{"formula": "WPt₄", "sg": "I4/m", "case": "biaxial ε∥ = +2.4%, (110) plane", "xc": "r2SCAN", "lattice constant c [Å]": 3.999, "density [g/cm³]": 20.50, "mean distance to the nearest neighbour [Å]": 2.737, "shortest distance from Pt to its first shell of neighbours [Å]": 2.734, "longest distance from Pt to its first shell of neighbours [Å]": 2.947, "strain normal to the (110) plane [%]": -2.481}
{"formula": "Cs₂CuMnI₅Cl", "sg": "Fmm2", "case": "spiral order, spins rotating in 120° steps", "xc": "HSE06", "theoretical band gap [eV]": 1.02}